First-principles data

When Pb4Sn4Se2Te5S (space group C2/m) is calculated with vdW-DF2 (remark: doubtful: it includes the strain energy of another functional's geometry), the alloy formation enthalpy from the Cmmm parent compounds Pb2Sn2SeTe3 and Pb2Sn2SeS3 is 8.340 meV per atom.